## trigonal Zn5MgO6 in P3m1, no. 156, +2% biaxial strain in the (0001) plane, other dimensions held
PBEsol results
remark: doubtful
E_strained − E_unstrained: 8.726 meV per atom